Calculated properties

subsurface P interstitial in Ru(10-10), 1.4 P atoms/nm², most stable site 2.15 to 4.3 Å deep
functional: rev-vdW-DF2
remark: this method missed its lab check on pure metals; metastable, as a structure with a displaced host atom lies over 1 eV lower
absorption energy (P taken from gaseous PH3 minus 3/2 H2, negative if exothermic): 2.95 eV
energy relative to P on the surface: 5.61 eV

N(CH3)2-precovered (3.7 nm⁻²), Si-terminated Mo3Si(110) with adsorbed SiH2CH3, 1.35 nm² cell
functional: optB88-vdW//rev-vdW-DF2
remark: the same calculation in rev-vdW-DF2 missed its lab check on clean surfaces; the layer rearranges into a higher form than its reference, and a lower one may exist; the search may have missed a lower arrangement of the layer
formation energy (against CH4(g), SiH4(g) and H2(g)): -0.65 eV
change in adsorption energy from the clean surface (positive if weaker): 0.25 eV

polar orthorhombic (Pca21) HfO2 with Gd on 6.25% of the cation sites and compensating vacancies on 1.56% of the O sites, (111) film at +2% biaxial strain, one quasi-random Hf30Gd2O63 cell, uniform polarization reversal with the polar and spacer layers swapping roles
functional: DFT-PBEsol
remark: the same calculation in r2SCAN+rVV10 missed its lab check; another path to the same state is lower; real films switch at far lower fields
intrinsic coercive field from the path's steepest slope (forward): 14.5 MV/cm
intrinsic coercive field from the path's steepest slope (backward): 12.7 MV/cm

Si(100)-(2×1), with one H on each dimer atom, band of the N-C stretch of CH2 bonded to C and N (mixed with the rock of CH3 bonded to C; the higher in wavenumber of 2 such; one mode per cell) at the reacting site after the step Si-H* + Hf(NEt2)4 → Si-Hf(NEt2)3* + HNEt2, 1.2 nm² cell
functional: DFT-PBEsol
remark: not checked against measurements; the product may have lower forms
infrared intensity (per cell, field normal to the surface): 8.4 km/mol

4H-silicon carbide, Ti–As complex (TiSi–AsSi), 4H polytype, charge 0, spin 1/2, on the hexagonal site of Si and the quasi-cubic site of Si, about Cs symmetry, nucleus: C with 3 Si at 1.89 to 1.91 Å and 1 As at 1.94 Å, 4.96 Å from the atom with the most spin
functional: r²SCAN on HSE06 geometries
remark: in a test radical the isotropic part was over 25% off the all-electron value
isotropic ¹³C hyperfine coupling a: 18.4 MHz
axial ¹³C hyperfine coupling b (A∥ = a + 2b): 2.36 MHz

gallium nitride, S–O complex (SN–ON), net spin 1 μB at charge +1 and 0 μB at charge 0
functional: hybrid DFT (HSE06)
remark: one charge is never the lowest (negative U); the pair isn't bound at some charges; from an extrapolated curve; such values missed their lab check
relaxation energy (charge 0, from the geometry of charge +1): 0.95 eV

Mo(EtBz)2 → O2 → H2 thermal ALD of Mo on Mo(111), doses: 10 Pa for 2 s then 100 Pa for 10 s then 100 Pa for 10 s, with 5 s purges, PhEt: ethylbenzene
functional: a mean-field microkinetic model on r²SCAN+rVV10//rev-vdW-DF2 (worse than guessing on published processes)
remark: this model missed its lab check; the precursor already loosens a ligand as it lands; the model has no sink for the precursor's carbon, so any that stays limits growth; saturation is unsure, as dense layers rebuild the surface; no growth of Mo, with solid MoO2 favoured; that may be false, as this functional puts deposition too far uphill; the precursor alone deposits more if its residues can form a compound
net Mo growth per cycle (100 °C): 0.00 atoms/nm²

O interstitial defect near the Al2O3–Al0.25Ga0.75N(0001) interface, 5.9 Å into the Al0.25Ga0.75N from interface 1, the Ga face, (0001), of Al0.25Ga0.75N against Al2O3, bonded to 1 Al + 3 Ga at charge +2, bonded to 1 Al + 2 Ga at charge -2
functional: DFT (r2SCAN)
remark: one site in one model; shallow levels aren't counted; includes a wider rearrangement of the stack; the defect moves or rebonds away from this site; its depth differs with its charge
stable charge with the Fermi level at the VBM of Al0.25Ga0.75N: 2 e
stable charge with the Fermi level at the CBM of Al0.25Ga0.75N: -2 e

adsorbed AlCl3 on an Al3Sc(111) surface terminated by aluminum and scandium and already carrying 2.5 acetylacetonate ligands per square nanometer, 2.03 nm² cell, acac: acetylacetonate
functional: rev-vdW-DF2
remark: the layer rearranges into a higher form than its reference, and a lower one may exist
net Bader charge on the adsorbate: -0.90 e
work function change on adsorption: 0.32 eV
highest harmonic wavenumber of the adsorbate: 455 cm-1

amorphous In-Ga mixed oxide with a molar In-to-Ga ratio of 1:2, Ga atom (bonded to 4 O; 2.23 Å from the defect) at an O vacancy (charge +2; the missing O was bonded to 1 In and 2 Ga; nearest metals Ga at 2.1 Å, In at 2.1 Å, Ga at 2.2 Å, Ga at 2.6 Å and Ga at 3.4 Å)
functional: DFT (r2SCAN)
remark: such values missed their lab check; a learned potential made the glass
quadrupole coupling C_Q of ⁷¹Ga: 26.6 MHz
field-gradient asymmetry η: 0.34

one F atom replacing one O atom in a-In2O3
functional: DFT (r2SCAN)
remark: a learned potential made the glass; not checked against measurements; the sites that gave a value needn't be typical; some of the neutral vacancies are shallow in r2SCAN, and may ionise in a larger cell
standard deviation over sites of the Fermi level, counted upwards from the conduction band minimum, at which the ion takes two electrons and parts into a neutral O vacancy and a distant ion (charge +1): 0.21 eV

interstitial hydrogen near the interfaces of a HfO2/SiO2 bilayer dielectric on Si(110), 1.2 Å into the Si from interface 1, the upper (110) face of Si against SiO2, bonded to 1 O at charge +1, bonded to 1 Si at charge -1, Fermi level at the VBM of Si, against H2 molecules
functional: hybrid DFT (HSE06)
remark: one site in one model; its depth differs with its charge; not checked against measurements
formation energy (charge +1): 0.15 eV
formation energy (charge -1): 1.85 eV

hexagonal tungsten carbide (P-6m2), La diffusion by exchange with a vacancy, on W's site, paired with a vacancy of W, rich limits set by the pure elements or spontaneous vacancies, ignoring other compounds
functional: PBEsol on r²SCAN geometries
remark: the same calculation in r2SCAN missed its lab check; may not be converged with the cell's size; diffusion in real samples may be far faster
activation energy of diffusion with equilibrium vacancies (W-rich): 9.49 eV
activation energy of diffusion with equilibrium vacancies (C-rich): 9.00 eV

HfO2 (Pca21), Si on Hf's site next to interstitial O, charge -1, spin 1/2, about C1 symmetry, nucleus: Hf with 8 O at 2.08 to 2.36 Å, 2.13 Å from the atom with the most spin
functional: hybrid DFT (HSE06)
remark: this charge is never the stable one; the electron may be partly the host's own
net spin on the atom (in its Voronoi cell): -0.012 electrons
net s spin on the atom (in its PAW sphere): -0.001 electrons
net p spin on the atom (in its PAW sphere): -0.001 electrons
net d spin on the atom (in its PAW sphere): -0.012 electrons

β-Si3N4(10-10) termination carrying 4.5 NH2 + 4.5 NH per nm², surface N atom (bonded to 2 H and Si, and to Al of the adsorbate; donating 2 H bonds to N; 0.1 Å above the adsorbate-free surface's top heavy atom) beside intact adsorbed AlMe2Cl, coverage 0.76 per nm²
functional: r²SCAN+rVV10
bond length N-H: 1.03 Å
bond length N-Si: 1.79 Å
bond length N-Al (to the adsorbate): 1.99 Å
shortest hydrogen-bond length from H to its acceptor (donated to N): 1.93 Å

interstitial H near the interface of SiO2 on the polar faces of 4H-SiC (model 3), 1.4 Å into the amorphous SiO2 from interface 1, the Si face, (0001), of 4H-SiC against SiO2, bonded to 1 C at charge +1, bonded to 1 C at charge -1
functional: hybrid DFT (HSE06)
remark: one site in one model; its rebonding leaves an atom further out short of a bond; this method missed its lab check
isotropic Si-29 hyperfine coupling of the atom with the most spin (charge state 0): -657.2 MHz